Computed values

| crystal | system | functional | closest C(ads)–Ir(surf) contact [Å] | C–H bond distance in the adsorbate [Å] | C–O bond distance in the adsorbate [Å] | O–H bond distance in the adsorbate [Å] |
|---|---|---|---|---|---|---|
| CHOH adsorbed on Ir(211) precovered with 12.8 F per nm² | 1.09 nm² cell | rev-vdW-DF2 | 1.95 | 1.11 | 1.26 | 1.03 |